[r2SCAN+rVV10] α-AlF₃(112̄0), ligand transfer F* + Al(CH3)3 → CH3* + AlF(CH3)2, which hands CH3 to a top Al atom (originally bonded to 5 F), 1.39 nm² surface cell: new C–Al bond length in the product = 1.93 Å